First-principles data

| Crystal | Space group | Method | Computed band gap E_g [eV] |
|---|---|---|---|
| ScAg2In | Fm-3m | DFT (PBEsol) | 0.0 |
| hexagonal B2NP | P-6m2 | rev-vdW-DF2 | 0.5 |